Computed values

| Crystal | System | Method | Remark | Result |
|---|---|---|---|---|
| dissociation step *Al(CH3)F → *AlF + *CH3 on the (100) facet of Rh | - | r²SCAN+rVV10//rev-vdW-DF2 | this method puts whole depositions too far uphill | surface reaction energy ΔE, each adsorbate in its own cell -0.59 eV |
| surface reaction CCHCHCHC(ads) → CHCHCHC(ads) + C(ads) on nitrogen-covered Ir(111) (3.9 N atoms/nm²) | 1.03 nm² surface supercell | optB88-vdW//rev-vdW-DF2 | not checked against measurements | surface reaction energy ΔE, each adsorbate in its own cell 1.37 eV |
| (10-14) surface of MgCl2 | ligand transfer Cl* + Hacnac → acnac* + HCl (acnac = 4-iminopent-2-en-2-olate), which hands acnac to a top Mg atom (originally bonded to 5 Cl), surface unit cell of 1.56 nm² | RPBE//r²SCAN+rVV10 | not checked against measurements; the product has a lower form | ΔEr from isolated reactants to desorbed products 1.07 eV; energy of the desorbed gaseous product relative to its adsorbed state -0.16 eV |
| La2Hf2O7 glass | reaction Hf-O + H2 → Hf-H + H-O of one molecule with one Hf-O bond, for cleavage of an individual 1.98 Å Hf–O bond chosen for a low-lying transition state, target Hf bearing 6 O, departing O shared by 1 Hf and 2 La at 106° and 128° to that bond | rev-vdW-DF2 on r²SCAN+rVV10 geometries | the same calculation in r2SCAN+rVV10 missed its lab check on reaction energies; a learned potential made the glass; other bonds change too; the search is unsure in glasses with a metal; the attacked bond doesn't fully break; the energy may include a settling of the glass | energy of reaction from the separated gas molecule and glass, negative when energetically favored 0.64 eV |
| the reaction SiCH3* → CH3* + Si* on Ni-terminated δ-Ni2Si(100) (axes b < a < c) precovered with 13.4 Si per nm² | 1.05 nm² cell | optB88-vdW//rev-vdW-DF2 | not checked against measurements; the surface itself rearranges | surface reaction energy ΔE, each adsorbate in its own cell -0.40 eV |
| reaction NiCp(NO)* + H* → Ni(NO)* + CpH* on Ni(111) | - | rev-vdW-DF2 | this method puts whole depositions too far uphill; a ligand is bound by another atom than usual | surface reaction energy ΔE, each adsorbate in its own cell 0.53 eV |
| the reaction AlH(CH2CHCH2)* → Al(CH2CHCH2)* + H* on Al-terminated NiAl(100) | - | RPBE//rev-vdW-DF2 | this method puts whole depositions too far uphill | surface reaction energy ΔE, each adsorbate in its own cell -0.12 eV |
| reaction Zr(CH3)2Cp2* + H* → Zr(CH3)2(Cp)* + CpH* on Si-terminated ZrSi2(021) (axes c < a < b) | - | r²SCAN+rVV10//rev-vdW-DF2 | this method puts whole depositions too far uphill | surface reaction energy ΔE, each adsorbate in its own cell -0.30 eV |
| the reaction Mo(CH2CHCHCH2)3* → Mo(CH2CHCHCH2)2(CH2CHCCH2)* + H* on Mo(110) | - | optB88-vdW//rev-vdW-DF2 | this method puts whole depositions too far uphill | surface reaction energy ΔE, each adsorbate in its own cell -0.16 eV |
| the reaction Al(Me-amd)I2* → AlI2* + Me-amd* on Al/Cu-terminated η2-CuAl(001) (axes b < c < a) | Me-amd: N,N'-dimethylacetamidinate | optB88-vdW//rev-vdW-DF2 | this method puts whole depositions too far uphill | surface reaction energy ΔE, each adsorbate in its own cell 0.34 eV |
| the reaction CH3CNCH* → CH2CNCH* + H* on Co/Si-terminated CoSi2(110) | - | rev-vdW-DF2 | not checked against measurements | surface reaction energy ΔE, each adsorbate in its own cell 0.28 eV |
| the reaction SiH2I2* → SiH2I* + I* on Si-terminated Mo3Si(110) precovered with 8.9 Si per nm² | 1.35 nm² cell | RPBE//rev-vdW-DF2 | not checked against measurements | surface reaction energy ΔE, each adsorbate in its own cell -0.84 eV |
| amorphous Ta2O5 | reaction Ta-O + H2S → Ta-SH + H-O of one molecule with one Ta-O bond, at one 1.84 Å bond picked for a low transition state, with the attacked Ta bonded to 6 O, and the leaving O to 2 Ta at an angle of 141° to the bond | r²SCAN on r²SCAN+rVV10 geometries | the same calculation in r2SCAN+rVV10 missed its lab check on reaction energies; a learned potential made the glass; other bonds change too; the search is unsure in glasses with a metal; the attacked bond doesn't fully break | energy of reaction from the separated gas molecule and glass, negative when energetically favored 0.96 eV |
| RuAl(110) surface carrying 1.0 Cl atoms per nm² on its terrace | etch step *RuCl2 + *Cl → RuCl3(g) (the Ru is an adatom, and takes Cl from the terrace), surface unit cell of 1.00 nm² | r²SCAN+rVV10 | not checked against measurements; its electronic state is in doubt; r2SCAN+rVV10's magnetism here may be an artefact | reaction energy to the adsorbed products, before desorption 0.65 eV |
| (110) surface of CuCl | ligand transfer Cl* + Hdmae → dmae* + HCl (dmae = 2-dimethylaminoethoxide), which hands dmae to a top Cu atom (originally bonded to 3 Cl), surface unit cell of 1.60 nm² | r²SCAN+rVV10 | not checked against measurements; the whole slab distorted, so it may not be the real surface | reaction energy before product desorption, relative to the separated reactants 0.48 eV; energy change of reaction at infinite separation of reactants and products, using the lowest-energy form of the surface found 0.18 eV |
| OSG network (SiCOH) of composition Si22C22O33H66 with as many CH3 groups as silicon atoms | reaction Si-O + H2S → Si-SH + H-O of one molecule with one Si-O bond, for one representative 1.62 Å Si–O bond, attacked Si coordinated by 3 O and 1 C, leaving O by 2 Si, Si–O–Si angle 148° | r²SCAN+rVV10 | this method missed its lab check on reaction energies; the glass is a bond-switching model | energy of reaction from the separated gas molecule and glass, negative when energetically favored 0.80 eV |
| GaN(0001) with F:Ga(top) = 3:4 | etch step *GaF + HCl(g) → *GaF-Cl + H (on 1 N), where Cl is shared with Ga (HCl splitting its H-Cl bond), initial Ga site coordination: 1 F at 1.77 Å + 3 N at 1.95/1.97/1.97 Å, A_cell = 1.05 nm² | rev-vdW-DF2//r²SCAN+rVV10 | not checked against measurements; other bonds change too; the polar slab has an unscreened field | reaction energy relative to the separated reactants -0.88 eV |
| As2Se3 glass | reaction Se-Se + HCl → Se-Cl + H-Se of one molecule with one Se-Se bond, lowest among the bonds of this kind examined | r²SCAN on r²SCAN+rVV10 geometries | the same calculation in r2SCAN+rVV10 missed its lab check on reaction energies; a learned potential made the glass; includes a settling of the glass itself | energy of reaction from the separated gas molecule and glass, negative when energetically favored 0.52 eV |
| CH3NCH* → CH3N* + CH* on aluminum-terminated D0₂₃-phase ZrAl3(110) | - | rev-vdW-DF2 | not checked against measurements | surface reaction energy ΔE, each adsorbate in its own cell -0.70 eV |
| α-AlF3(01-12) at its fivefold site | ligand transfer F* + Ga(NMe2)3 → NMe2* + GaF(NMe2)2, which hands NMe2 to a top Al atom (originally bonded to 5 F), 1.92 nm² cell | HSE06-D3(BJ)//r²SCAN+rVV10 | not checked against measurements; other bonds change too | ΔEr from isolated reactants to desorbed products 0.71 eV; energy of the desorbed gaseous product relative to its adsorbed state 2.88 eV |
| the reaction SiH2CH3* → SiHCH3* + H* on Si/Ti-terminated C54-TiSi2(131) (axes a < b < c) | - | r²SCAN+rVV10//rev-vdW-DF2 | not checked against measurements | surface reaction energy ΔE, each adsorbate in its own cell -0.07 eV |
| SrTiO3 glass | reaction Sr-O + H2 → Sr-H + H-O of one molecule with one Sr-O bond, lowest among the bonds of this kind examined | r²SCAN+rVV10 | this method missed its lab check on reaction energies; a learned potential made the glass; the search is unsure in glasses with a metal; reducing the cations instead may be far more favourable; the attacked bond doesn't fully break | energy of reaction from the separated gas molecule and glass, negative when energetically favored 0.08 eV |
| Si3H8(ads) → SiH3SiHSiH3(ads) + H(ads) on iPr-dad-precovered (0.6 nm⁻²) Co/Si-terminated CoSi(100) | 1.56 nm² cell, iPr-dad: 1,4-diisopropyl-1,4-diazabutadiene | r²SCAN+rVV10//rev-vdW-DF2 | not checked against measurements; an adsorbate has partly split; an adsorbed state may be short-lived; it may split as it lands; the slab's lower magnetic state isn't used | surface reaction energy ΔE, each adsorbate in its own cell -0.66 eV |
| SiF(ads) + H(ads) → HF(ads) + Si(ads) on Si-terminated HfSi(210) (axes b < c < a) | - | RPBE//rev-vdW-DF2 | not checked against measurements | surface reaction energy ΔE, each adsorbate in its own cell 0.55 eV |
| reaction Hf(MeCp)(NH3)* → Hf(MeCp)* + NH3* on Hf/N-terminated HfN(100) | - | optB88-vdW//rev-vdW-DF2 | this method puts whole depositions too far uphill | surface reaction energy ΔE, each adsorbate in its own cell -0.31 eV |
| hydroxylated α-Al2O3(0001), with 15.3 bridging OH per nm² | reaction O-H* + O-Al(OiPr)2* → (O)2Al(OiPr)* + iPrOH (later ligand exchange; following O-H* + Al(OiPr)3 → O-Al(OiPr)2* + iPrOH; the grafted Al is bonded to one O and two OH of the surface), 1.37 nm² cell | HSE06-D3(BJ)//r²SCAN+rVV10 | not checked against measurements | energy of the separated products relative to the initial state 0.66 eV; ΔEr (to separated products, best site found) 0.59 eV; reaction energy to the adsorbed products, before desorption -0.23 eV; energy change on desorption of the product molecule (adsorbed → gas) 0.89 eV |
| F-covered amorphous SiO2 (4.1 F atoms/nm²) | etch step (*O)SiF3 + CF3(g) → *O• + SiF3(CF3)(g) (CF3• breaking the last Si-O back bond, from the Si side; once the site has reacted with 2 HF), Si site with initial d(Si–F) = 1.56, 1.57, 1.57 Å and d(Si–O) = 1.60 Å, 1.45 nm² supercell | HSE06-D3(BJ)//r²SCAN+rVV10 with a CCSD(T) cluster correction | not checked against measurements; one patch of a glass that a learned potential made; one site of one small amorphous model; other bonds change too; the surface is metastable, as it has a lower form | ΔEr from isolated reactants to desorbed products 3.15 eV; reaction energy before product desorption, relative to the separated reactants 2.64 eV; energy of the desorbed gaseous product relative to its adsorbed state 0.51 eV |
| the reaction cyclo[C(CHCH2)CHCHCHCH]* → cyclo[C(CCH2)CHCHCHCH]* + H* on Ru/Si-terminated CsCl-type RuSi(110) precovered with 14.4 Si per nm² | 0.97 nm² cell | r²SCAN+rVV10//rev-vdW-DF2 | not checked against measurements; the surface itself rearranges; the layer rearranges into a higher form than its reference, and a lower one may exist | surface reaction energy ΔE, each adsorbate in its own cell 0.23 eV |
| hydroxylated m-ZrO2(-111) with 4.5 bridging OH groups per nm² | reaction (O)2Zr(NEtMe)2* + H2O → (O)2Zr(NEtMe)(OH)* + HNEtMe (co-reactant's ligand exchange; following O-H* + Zr(NEtMe)4 → O-Zr(NEtMe)3* + HNEtMe and then O-H* + O-Zr(NEtMe)3* → (O)2Zr(NEtMe)2* + HNEtMe; the grafted Zr is bonded to four O of the surface), surface cell area 1.33 nm² | RPBE//r²SCAN+rVV10 | not checked against measurements; the reference surface relaxed to a lower form | energy change from the separated reactants to the separated products, at the energetically preferred site found -1.28 eV |
| reaction Ni(iPr-amd)2* → Ni(iPr-amd)* + iPr-amd* on Al-terminated Ni2Al3(10-11) | iPr-amd: N,N'-diisopropylacetamidinate | optB88-vdW//rev-vdW-DF2 | this method puts whole depositions too far uphill | surface reaction energy ΔE, each adsorbate in its own cell -1.24 eV |
| AlSb (110) surface, otherwise clean | reaction C2H5* → H* + C2H4(g) (β-hydride elimination; the group's β H atom goes to a surface Sb atom that is bonded to its site) at two bonded surface atoms (Al-C2H5 and bare Sb), surface cell area 1.61 nm² | rev-vdW-DF2//r²SCAN+rVV10 | not checked against measurements | overall reaction energy, products separated 1.93 eV; reaction energy to the adsorbed products, before desorption 1.40 eV; energy needed to release the adsorbed product into the gas phase 0.54 eV |
| Si(100)-(2×1), with one F on each dimer atom | etch step F(g) → F (on the site's neighbour Si), with the surface's Si-Si parted (the first reaction of F• near the Si-Si back bond of (*Ge)(*Si)(*SiF)SiF; Ge in place of one of the site's Si neighbours), 1.18 nm² cell | r²SCAN+rVV10 | not checked against measurements | product energy relative to the separated reactants -3.35 eV |